{"compound": "LaPt3Si", "space_group": "P4mm", "method": "r2SCAN meta-GGA", "width of hyperbolic range [eV]": 0.00, "mean interband ε2 from 800 to 2500 nm": 34}
{"compound": "Al₂Sc₂Y", "space_group": "P4/mbm, tetragonal", "method": "r2SCAN meta-GGA", "width of hyperbolic range [eV]": 0.00, "mean interband ε2 from 800 to 2500 nm": 37}
{"compound": "AuInSc", "space_group": "P6₃/mmc, hexagonal", "method": "r2SCAN meta-GGA", "width of hyperbolic range [eV]": 0.00, "mean interband ε2 from 800 to 2500 nm": 22}
{"compound": "Al₂PtYZn", "space_group": "I4mm, tetragonal", "method": "r2SCAN meta-GGA", "width of hyperbolic range [eV]": 0.00, "mean interband ε2 from 800 to 2500 nm": 38}
{"compound": "Al₃Au₄Ca₂", "space_group": "Cmce, orthorhombic", "method": "r2SCAN meta-GGA", "width of hyperbolic range [eV]": 0.00, "mean interband ε2 from 800 to 2500 nm": 56}
{"compound": "Pt5Si", "space_group": "C2/m", "method": "r2SCAN meta-GGA", "width of hyperbolic range [eV]": 0.00, "mean interband ε2 from 800 to 2500 nm": 58}
{"compound": "AuSn4Se2S", "space_group": "P2/m", "method": "r2SCAN+rVV10", "width of hyperbolic range [eV]": 0.00, "mean interband ε2 from 800 to 2500 nm": 37}
{"compound": "Al₉CaLa₂", "space_group": "R3̄m, rhombohedral", "method": "r2SCAN meta-GGA", "width of hyperbolic range [eV]": 0.00, "mean interband ε2 from 800 to 2500 nm": 63}
{"compound": "P₂Sc₃Te", "space_group": "P3̄m1, trigonal", "method": "r2SCAN meta-GGA", "width of hyperbolic range [eV]": 0.48, "mean interband ε2 from 800 to 2500 nm": 9.3}
{"compound": "MgMo₄Rh₅", "space_group": "P4/mmm, tetragonal", "method": "r2SCAN meta-GGA", "width of hyperbolic range [eV]": 0.00, "mean interband ε2 from 800 to 2500 nm": 47}
{"compound": "Ga₂NiRh₄Zn", "space_group": "P4/mmm, tetragonal", "method": "r2SCAN meta-GGA", "width of hyperbolic range [eV]": 0.00, "mean interband ε2 from 800 to 2500 nm": 32}
{"compound": "SrMgPd", "space_group": "P4/nmm", "method": "r2SCAN meta-GGA", "width of hyperbolic range [eV]": 0.00, "mean interband ε2 from 800 to 2500 nm": 37}
{"compound": "Pt₅Sn₂", "space_group": "P4/mmm, tetragonal", "method": "r2SCAN meta-GGA", "width of hyperbolic range [eV]": 0.00, "mean interband ε2 from 800 to 2500 nm": 46}
{"compound": "TiNb3In", "space_group": "C2/m", "method": "r2SCAN meta-GGA", "width of hyperbolic range [eV]": 0.00, "mean interband ε2 from 800 to 2500 nm": 52}
{"compound": "GaMg₆Si", "space_group": "Amm2, orthorhombic", "method": "r2SCAN meta-GGA", "width of hyperbolic range [eV]": 0.00, "mean interband ε2 from 800 to 2500 nm": 52}
{"compound": "Ba₂Pt₃Si₅", "space_group": "Ibam, orthorhombic", "method": "r2SCAN meta-GGA", "width of hyperbolic range [eV]": 0.00, "mean interband ε2 from 800 to 2500 nm": 40}
{"compound": "AuBa₂S", "space_group": "Pmmn, orthorhombic", "method": "r2SCAN+rVV10", "width of hyperbolic range [eV]": 0.22, "mean interband ε2 from 800 to 2500 nm": 10}
{"compound": "Sr3LaSi8", "space_group": "P-4m2", "method": "r2SCAN meta-GGA", "width of hyperbolic range [eV]": 0.00, "mean interband ε2 from 800 to 2500 nm": 33}
{"compound": "In₂La₈Pt", "space_group": "C2/m, monoclinic", "method": "r2SCAN meta-GGA", "width of hyperbolic range [eV]": 0.00, "mean interband ε2 from 800 to 2500 nm": 46}
{"compound": "AuC₂Nb₃", "space_group": "P6₃/mmc, hexagonal", "method": "r2SCAN meta-GGA", "width of hyperbolic range [eV]": 0.00, "mean interband ε2 from 800 to 2500 nm": 50}
{"compound": "Fe₇Ga", "space_group": "I4/mmm, tetragonal", "method": "r2SCAN meta-GGA", "width of hyperbolic range [eV]": 0.00, "mean interband ε2 from 800 to 2500 nm": 44}
{"compound": "AsC₂SbTi₄", "space_group": "P6̄m2, hexagonal", "method": "r2SCAN meta-GGA", "width of hyperbolic range [eV]": 0.00, "mean interband ε2 from 800 to 2500 nm": 41}
{"compound": "CaGaIr", "space_group": "Imma, orthorhombic", "method": "r2SCAN meta-GGA", "width of hyperbolic range [eV]": 0.00, "mean interband ε2 from 800 to 2500 nm": 29}
{"compound": "CoFe₄", "space_group": "R3̄m, rhombohedral", "method": "r2SCAN meta-GGA", "width of hyperbolic range [eV]": 0.00, "mean interband ε2 from 800 to 2500 nm": 27}